LDA predicts that AgTiAl2 (P-6m2, #187) (using the AgCuAl2 cell parameters) has a density of states within about 0.2 eV of the Fermi level of 0.505 states/eV per atom and a mean Fermi velocity of 4.034 10⁵ m/s.
revTPSS predicts that InAuP2 (P-4m2, #115) has a volume of 22 Å³/atom.
GW (G0W0@PBE) gives SrI2 (Fm-3m, #225) a calculated band gap of 5.0 eV.
WC predicts that a sheet of Mo2SeTe3 (+0.5% uniaxial strain along a shortest lattice vector) (remark: doubtful) has an electron affinity of 4.0 eV.
PBEsol predicts that ordered NiGe0.5Si0.5 (Pmn21, #31) (uniaxial strain ε = +2.4% along [001]) has a density of states within about 0.2 eV of the Fermi level of 0.308 states/eV per atom.
r2SCAN predicts that Na5AgTe3 (P-62m, #189) has a lattice constant a of 8.665 Å, a lattice constant c of 4.561 Å, a density of 3.391 g/cm³ and a mean distance to the nearest neighbour of 2.938 Å.
PW91 predicts that rutile MnF2 (+3.6% equibiaxial strain in (001), other strain components zero) (remark: not the ground state) has a lowest optical phonon at the zone centre (negative if imaginary) of 49.09 cm⁻¹.
PBE gives AlB2-type VB2 (P6/mmm) (+1.6% uniaxial strain along [1-100]) a lattice constant a of 3.031 Å, a lattice constant c of 3.019 Å, a density of 5.064 g/cm³, a mean distance to the nearest neighbour of 1.924 Å, a shortest distance from B to its first shell of neighbours of 1.737 Å and a longest distance from B to its first shell of neighbours of 1.752 Å. As measured, unstrained VB2 (AlB2 type, P6/mmm) has a = 3, c = 3.05 Å (approximate) and a density of 5.1 g/cm³ (X-ray density).
PBE gives LaFe3Si2 (P6/mmm) (+2.4% biaxial strain in the (0001) plane, other dimensions held) a density of states within about 0.4 eV of the Fermi level of 0.977 states/eV per atom, a largest spin moment on one atom of 1.729 μB and a mean in-plane stress, positive in tension of 5.963 GPa.
AM05 gives KNaSeO4 (P-3m1, #164) a volume of 16 Å³/atom.
revPBE+D3 gives Sn3S4Se2 (P-3m1, #164) (biaxial ε∥ = -1.5%, (0001) plane) a calculated smallest direct gap of 1.219 eV.
MACE-MPA-0+D3(BJ) (machine-learned potential) gives ordered CdSe0.5Te0.5 (Cm, #8) a volume of 32 Å³/atom.